SnGeBi4Te8 (C2/m) was studied in PBE0, where its calculated energy gap equals 1.32 eV.